Task: estimate the MACE-MPA-0+D3(BJ) (machine-learned potential) result for Hf substituting for Zr in BaSrZr2O6 in I-42m (1 in 8).
Answer: energy of substitution -0.8 eV

Task: estimate the PBEsol result for a Hg_Al center in AlNbO4 (aluminum niobium oxide) in Pbcn (1 in 8).
Answer: energy of substitution 9.3 eV

Q: What does revTPSS give for an In_Sn center (next to 4 S and 2 Te) in S3Sn2Te in Ima2 (1 in 8) (remark: doubtful: it includes the strain energy of another functional's geometry)?
A: The energy of substitution is 0.0 eV.

Q: What does r2SCAN give for a Zn_Ga center (site 1 of 3) in Ga3Al2As5 (gallium aluminum arsenide) in Cm (1 in 9) (remark: doubtful)?
A: The energy of substitution is 0.8 eV.

Task: estimate the PBEsol result for a Pb_Li center in cubic CsLiMoO4 (1 in 4).
Answer: energy of substitution 5.0 eV

Q: What does rVV10 give for Sn substituting for Sb (site 2 of 3) in GeBiSb3Se7 in P3m1 (1 in 12)?
A: The energy of substitution is -0.1 eV.

Task: estimate the PBEsol result for Zn substituting for In (next to 3 As and 1 P) in InGaPAs in P3m1 (1 in 8).
Answer: energy of substitution 0.0 eV

Task: estimate the r2SCAN result for a B_C center (next to 5 Hf and 1 Ti) in Hf2TiC3 (hafnium titanium carbide) in I4/mmm (1 in 15).
Answer: energy of substitution 1.5 eV

Task: estimate the LDA result for a Pb_Sc center in a sheet of SbScTe3 (1 in 4) (remark: doubtful: it includes the strain energy of another functional's geometry).
Answer: energy of substitution 2.8 eV

Q: What does LDA give for a Cd_In center (site 1 of 4) in AsIn4P3 in P1 (1 in 16) (remark: doubtful: it includes the strain energy of another functional's geometry)?
A: The energy of substitution is 0.9 eV.

Task: estimate the PBE result for a Ga_Ni center in Pt-Ni-Cu compound PtNiCu6 in P4/mmm (1 in 4).
Answer: energy of substitution -0.8 eV

Task: estimate the LDA result for Sb substituting for Te (next to 3 Hg and 1 Zn) in Cd2HgZnTe4 in P3m1 (1 in 16) (remark: doubtful: it includes the strain energy of another functional's geometry).
Answer: energy of substitution 0.9 eV

Q: What does PBEsol give for Ta substituting for Pa in PaN in Fm-3m (1 in 27)?
A: The energy of substitution is 1.4 eV.

Task: estimate the PET-MAD-S 1.6 (machine-learned potential) result for a P_S center in wurtzite SZn (1 in 18).
Answer: energy of substitution 2.3 eV

Task: estimate the PET-OMat-S (machine-learned potential) result for Mn substituting for Tc in Tc in Fm-3m (1 in 27).
Answer: energy of substitution 0.2 eV

Q: What does r2SCAN give for a Co_Cu center (site 3 of 3) in eta2-AlCu (1 in 15)?
A: The energy of substitution is -0.5 eV.

Q: What does PBEsol give for a Sb_Ge center in CGeSi6 in R3 (1 in 4) (remark: doubtful: it includes the strain energy of another functional's geometry)?
A: The energy of substitution is 1.2 eV.

Task: estimate the r2SCAN+D3(BJ) result for S substituting for N (site 2 of 6) in Ga4ScAlN6 in Cm (1 in 18).
Answer: energy of substitution 3.2 eV

Task: estimate the PBE result for an In_Cd center in zincblende CdSe in F-43m (1 in 16).
Answer: energy of substitution 0.6 eV

Task: estimate the PET-OMat-S (machine-learned potential) result for a Cl_Se center in S3SeSn2 in P3m1 (1 in 4) (remark: doubtful: it includes the strain energy of another functional's geometry).
Answer: energy of substitution -0.9 eV

Q: What does r2SCAN give for an O_N center in CNTi2 in I41/amd (1 in 8)?
A: The energy of substitution is -1.9 eV.

Task: estimate the revPBE result for a Mg_Sr center in Ba3SrS4 (barium strontium sulfide) in Pm-3m (1 in 4) (remark: doubtful).
Answer: energy of substitution 2.6 eV

Task: estimate the SevenNet-0+D3(BJ) (machine-learned potential) result for a Hg_Ga center (site 2 of 2) in gamma-GaSe in R3m (1 in 14).
Answer: energy of substitution 1.1 eV

Q: What does rev-vdW-DF2 give for a Ta_Mo center (next to 3 S and 3 Te) in Mo2SSeTe2 in P3m1 (1 in 8)?
A: The energy of substitution is -0.6 eV.

Task: estimate the r2SCAN+rVV10+SOC result for a Ge_In center in Sc2InAl2N5 (scandium indium aluminum nitride) in R3m (1 in 4) (remark: doubtful: it includes the strain energy of another functional's geometry).
Answer: energy of substitution 0.9 eV

Task: estimate the PBEsol result for a Pd_Zn center in Li2CdZnP2 (lithium cadmium zinc phosphide) in R3m (under +2% of biaxial strain in the (0001) plane ({111} on the underlying cubic axes), 1 in 4) (remark: doubtful).
Answer: energy of substitution 0.5 eV

Task: estimate the LDA result for an Os_Ru center in skutterudite EuP12Ru4 (1 in 8).
Answer: energy of substitution 0.3 eV

Task: estimate the PET-MAD-S 1.6 (machine-learned potential) result for a Rb_Ba center in Ba-Al compound BaAl4 in I4/mmm (1 in 5).
Answer: energy of substitution 2.0 eV

Q: What does PBEsol give for a Cl_N center (site 2 of 2) in CN2NbZr2 in Imm2 (1 in 10) (remark: doubtful: it relaxed to a cell whose proportions differ from the given one's by over 8%)?
A: The energy of substitution is 3.7 eV.

Task: estimate the r2SCAN result for a Ta_Nb center in rhombohedral NaNbO3 in R3c (1 in 8) (remark: doubtful: it includes the strain energy of another functional's geometry).
Answer: energy of substitution -1.4 eV

Q: What does PBE give for Zn substituting for In (next to 3 As and 1 P) in In3P2As in P3m1 (1 in 12)?
A: The energy of substitution is 0.5 eV.

Task: estimate the PET-OMat-S (machine-learned potential) result for a Ga_Sn center in Ge3Si2Sn in P3m1 (1 in 4).
Answer: energy of substitution -0.3 eV